crystal & space group & system & theory & remark & result \\
\hline
W2Nb4Si3Ge & Imma & - & PET-MAD-S 1.6 (machine-learned potential) & - & bulk modulus B0 195 GPa \\
WZr6Sb2 & P-62m & - & DFT-PBEsol & - & average volume per atom 21.4 Å^3/atom \\
Ir2FeMo & Pmmm & - & DFT-r2SCAN & not the ground state & heat of formation -0.23 eV atom⁻¹ \\
GaMn4Sr2Si3 & Amm2 & - & BEEF-vdW & - & calculated band gap Eg 0.00 eV \\
CdBeGe2As4 & I-4 & - & DFT-PBEsol & - & average volume per atom 22.3 Å^3/atom \\
Ag5Zn3La2 & C2 & - & DFT-PBEsol & - & density of states N(E) averaged over approximately EF ± 0.2 eV 0.604 states/eV per atom \\
Ir6FeHf & Fm-3m & - & DFT-PBEsol & not the ground state & net magnetization 0.31 μB per atom \\
InAu3Ag2 & C2 & - & SevenNet-0 (machine-learned potential) & - & average volume per atom 18.7 Å^3/atom \\
GaIn4B2P7 & Imm2 & (010) in-plane biaxial strain of +1% & PET-MAD-S 1.6+D3(BJ) (machine-learned potential) & - & average volume per atom 20.2 Å^3/atom \\
SrBi2TiO6 & R3 & - & DFT-PBEsol & - & heat of formation -2.18 eV atom⁻¹ \\
Mn2ScCaGe2 & P-3m1 & uud state & DFT-PBEsol & - & density of states N(E) averaged over approximately EF ± 0.4 eV 0.839 states/eV per atom; spin polarisation near the Fermi level -19.04 %; maximum spin magnetic moment on a single atom 3.071 Bohr magnetons; E − E(FM start) 27.17 meV per Mn atom \\
Al5Ga3PAs7 & R3m & - & MACE-MPA-0 (machine-learned potential) & - & bulk modulus B0 79 GPa \\